V2AlC (P63/mmc), interstitial Ni by r2SCAN => μ(Ni) 0 Bohr magnetons, relaxation volume 10.4 Å3, minimum Ni-Al distance 2.10 Å, minimum Ni-V distance 2.69 Å